transition-state theory on HSE06-D3(BJ)//r2SCAN+rVV10 run on amorphous Al2O3 with 7.2 OH/nm², reaction [C2H5O]* + MoO2Cl2 → Cl* + [C2H5O]MoO2Cl at a full inhibitor layer of ethanol (bound by EtOH + OH* → C2H5O* + H2O; 5.4 per nm²), less one molecule per cell,, 1.11 nm² periodic slab, gas held at 10 Pa (remark: not checked against measurements; one patch of a glass that a learned potential made; the slab has a lower form; with estimated vibrations) finished: common logarithm of the net per-site reaction rate in s⁻¹ at 250 °C, competition from other reactions ignored = 3.8, common logarithm of the net per-site reaction rate in s⁻¹ at 400 °C, competition from other reactions ignored = 2.8, common logarithm of the net per-site reaction rate in s⁻¹ at 550 °C, competition from other reactions ignored = 2.1
LC-ωPBE-D3(BJ)/SMD//B3LYP-D4 run on reaction in water of the HF2⁻ anion with the silicon nitride model compound Si(NHSiH3)2F-NHSiH3 to break the Si–N bond, 3 additional explicit H₂O, etchant at 1 mol L⁻¹, associative reaction path (remark: this method missed its lab check; ωB97M-V's Si-N barriers are far below those from measured etch rates) finished: overall free-energy barrier ΔG‡ (25 °C, largest climb from the reactants or any earlier minimum) = 48.3 kJ mol⁻¹, log10 of the Eyring rate constant per bond (s⁻¹) at 25 °C and 1 M etchant = 4.3
optB88-vdW on rev-vdW-DF2 geometries run on clean copper (111) surface, ordered monolayer of the thiol C6HF5S (R-SH → RS* + ½ H2, R = pentafluorophenyl), Γ = 2.6 molecules nm⁻², 1/cell (remark: not checked against measurements; without the metal adatoms that real thiolates bind) finished: average reaction energy per adsorbate (uncoated surface and gas as reference, negative = favourable) = -1.46 eV
ωB97X-D3(BJ) run on gaseous Ge(CF3)⁻, triplet, anion of: (trifluoromethyl)germanium finished: Ge–C distance = 2.094 angstrom